First-principles data

Formula	Case	Functional	Remark	Infrared intensity I$_⊥$ (per cell, field perpendicular to the surface plane) [km/mol]
(001)-oriented silicon (2×1 surface, bare apart from the active site)	band of the bend of SiH bonded to three Si (2 modes per cell) at the reacting site before the step Br* + H* → HBr(g) (at the two atoms of one dimer (Si-Br and Si-H)), 2.4 nm² per periodic cell	DFT (PBEsol)	not checked against measurements	0.0
hydroxylated α-cristobalite SiO$_2$(101) (single silanols, 4.9 OH/nm²)	band of the antisymmetric Ta-O stretch of OH bonded to Ta (mixed with the bend of OH bonded to Ta; one mode per cell) at the reacting site before the step Ta-O-H* + HfCl4 → Ta-O-HfCl3* + HCl (earlier: TaCl5 binds at O-H and loses Cl as HCl, then H2O replaces the grafted group's Cl with OH, releasing HCl (four times)), 1.6 nm² per periodic cell	r2SCAN+rVV10	not checked against measurements	60
NH$_2$/NH-terminated β-Si$_3$N$_4$(0001) (6.0 NH$_2$ nm⁻², 6.0 NH nm⁻²)	band of the Si-N stretch of NH2 bonded to Si (one mode per cell) at the reacting site before the step N-Hf(NH2)(NMe2)2* + NH3 → N-Hf(NH2)2(NMe2)* + HNMe2 (earlier: Hf(NMe2)4 binds at N-H and loses NMe2 as HNMe2, then NH3 replaces the grafted group's NMe2 with NH2, releasing HNMe2), 1.5 nm² per periodic cell	r2SCAN+rVV10	not checked against measurements	9.8
HfO$_2$($\bar{1}$11) (monoclinic, hydroxylated, terminal OH 2.3/nm², bridging OH 2.3/nm²)	band of the bend of OH bonded to two Hf (the 2nd highest in wavenumber of 4 such; one mode per cell) at the reacting site after the step O-HfCl3* + H2O → O-HfCl2(OH)* + HCl (earlier: HfCl4 binds at O-H and loses Cl as HCl), 1.3 nm² per periodic cell	rev-vdW-DF2	not checked against measurements; the product may have lower forms	61